Computed values

ordered Ta0.5Nb0.5Co3 (space group P4/mmm, #123) by DFT (PBE) (remark: doubtful: it includes the strain energy of another functional's geometry) -> formation energy -0.14 eV/atom